First-principles data

## hafnium nickel antimonide HfNi2Sb in P6_3/mmc
WC results
near-Fermi-level density of states (DOS, window half-width ≈ 0.2 eV): 0.696 states/eV per atom

## Ge8SSe3Te4 in C2/m
PET-MAD-S 1.6 (machine-learned potential) results
ΔHf: -0.06 eV per atom

## chromium niobium fluoride CrNbF6 in I4/mmm
GGA-PBE results
remark: doubtful: the gap is so narrow that the bands may be inverted
conduction-band effective mass: 1.88 m0

## LiCoOSe in R3m, at 6 GPa
HSEsol results
computed band gap Eg: 2.37 eV

## thiospinel ZnCo2S4, +2% uniaxial strain along [001]
GGA-PBEsol results
energy difference ΔE with respect to the unstrained lattice: 2.267 meV/atom
uniaxial stress σ (positive in tension): 2.529 GPa

## Sr2HfNbO6 in P4/mmm, +0.75% uniaxial strain along [001]
GGA-PBE results
average strain perpendicular to the loading direction: -0.145 %

## intermetallic Ag2CuSn in P2_1/m, +3% biaxial strain in the (100) plane
PET-OMAD-S (machine-learned potential) results
volume per atom: 17.0 A^3/atom

## CdI2-type stannic selenide
PBE+D3(BJ) results
c33: 30.99 GPa
c44: 10.77 GPa
ν_VRH: 0.260